ScCuTe<sub>2</sub> (I-42d, no. 122) by r2SCAN+rVV10 → density 5.04 g/cm³, energy above competing phases 210 meV/atom, cohesive energy 4.05 eV/atom
Th<sub>3</sub>BaCN<sub>3</sub> (Pm-3m, no. 221) by PBE → density 9.70 g/cm³, energy above competing phases 326 meV/atom, cohesive energy 6.40 eV/atom, states at Fermi level 0.26 per eV per atom
Al<sub>2</sub>Mg<sub>3</sub>O<sub>6</sub> (C2/m, no. 12) by r²SCAN → density 3.65 g/cm³, energy above competing phases 104 meV/atom, cohesive energy 5.72 eV/atom
Au<sub>2</sub>CsGe<sub>2</sub> (Cmcm, no. 63) by PBE → density 7.51 g/cm³, energy above competing phases 18 meV/atom, cohesive energy 3.06 eV/atom, states at Fermi level 0.28 per eV per atom
CdCs<sub>2</sub>SiO<sub>4</sub> (I-4, no. 82) by r²SCAN → density 5.24 g/cm³, energy above competing phases 11 meV/atom, cohesive energy 4.48 eV/atom
Co2TaSn (Fm-3m) by r²SCAN → density 11.93 g/cm³, cohesive energy 5.27 eV/atom, states at Fermi level 0.249 per eV per atom
Ag<sub>3</sub>Te<sub>2</sub> (P4/nmm, no. 129) by r²SCAN → density 7.89 g/cm³, cohesive energy 2.67 eV/atom, states at Fermi level 0.46 per eV per atom
UGeTe (P2<sub>1</sub>/m, no. 11) by r²SCAN → density 9.27 g/cm³, energy above competing phases 66 meV/atom, cohesive energy 4.60 eV/atom, states at Fermi level 0.57 per eV per atom [experimental value: UGeTe (tetragonal, I4/mmm): density = 9.81 g/cm³ (X-ray density)]
PbYBa (P4/nmm, no. 129) by PBE → density 6.18 g/cm³, energy above competing phases 56 meV/atom, cohesive energy 3.49 eV/atom, states at Fermi level 0.35 per eV per atom
ThPbSi<sub>2</sub>O<sub>8</sub> (I-4m2, no. 119) by r2SCAN+rVV10 → density 6.82 g/cm³, energy above competing phases 101 meV/atom, cohesive energy 6.24 eV/atom
Cu2ZnSiSe4 (Pnma) by r2SCAN+rVV10 → density 5.25 g/cm³, energy above competing phases 33 meV/atom, cohesive energy 3.64 eV/atom [experimental value: Cu2ZnSiSe4 (orthorhombic, Pmn21): density = 5.25 g/cm³ (calculated from lattice parameters)]
MgNd<sub>2</sub>N<sub>2</sub>Se (P6<sub>3</sub>/mmc, no. 194) by r²SCAN → density 6.35 g/cm³
Sc<sub>8</sub>LiK<sub>7</sub>Cl<sub>16</sub>F<sub>16</sub> (Fmm2, no. 42) by HSE06 → density 2.30 g/cm³
LuPd2Sn (Fm-3m) by r²SCAN → density 11.36 g/cm³, energy above competing phases -42 meV/atom, cohesive energy 4.84 eV/atom, states at Fermi level 0.40 per eV per atom
EuOs2Si2 (I4/mmm) by r²SCAN → density 11.23 g/cm³, energy above competing phases -105 meV/atom, cohesive energy 6.19 eV/atom, states at Fermi level 0.78 per eV per atom
Zn<sub>4</sub>B<sub>6</sub>O<sub>12</sub>Te (I-43m, no. 217) by r²SCAN → density 4.61 g/cm³, energy above competing phases -3 meV/atom, cohesive energy 5.65 eV/atom